DFT results

r²SCAN gives ZnTeO4 in P2/c ((010) in-plane biaxial strain of +1.2%) a calculated Eg of 1.43 eV.
PBEsol+D3 gives Mg2CdTeSe2 in Cc a calculated Eg of 1.57 eV.
evGW0@r2SCAN predicts that TiAs2O6H2 in P-3 (cell parameters taken from TiAs2O6F2) has a calculated Eg of 5.91 eV.
GW (G0W0 from r2SCAN) predicts that Hg2CdS3 in Cmc2_1 has a calculated Eg of 0.71 eV.
GW (G0W0 from r2SCAN) gives RbPbTlBr6 in P312 a calculated Eg of 3.38 eV.
HSE predicts that PbSn2SiO8 in Cmmm has a calculated Eg of 1.96 eV.
DFT-LDA gives LaTe2 in P21/c a calculated Eg of 0.00 eV.
MS0 predicts that InAgSe2 in Pmn2_1 has a calculated Eg of 0.00 eV. When InAgSe2 (chalcopyrite, I-42d) is measured, the band gap is 1.24 eV (direct).
r²SCAN gives ZnAg2Br4 in I-4 a calculated Eg of 2.44 eV.
BEEF-vdW gives Cu2MgBa in R-3m a calculated Eg of 0.00 eV.
GW (G0W0 from r2SCAN) gives Zn4Cd3Te7 in R3m a calculated Eg of 1.87 eV.
r2SCAN+SOC gives CaAl2SiSn in P3m1 a calculated Eg of 0.00 eV.